We ran DD-RSH-CAM on fluorine at an interstitial site (Fᵢ) in MgZnO₂ in Pmc2₁ (alloy with an ordered atomic arrangement) (remark: the guest may have taken a host atom's site) and found that its d_min(F–Mg), q = +1 is 2.02 angstrom.